DFT results

B$_{2}$Fe$_{3}$Zr in P6/mmm, no. 191 / DFT (PBE) / formation energy: -0.47 eV per atom
Mn$_{4}$Pt in C2/m, no. 12 / r2SCAN meta-GGA / magnetic moment: 0.00 μB per atom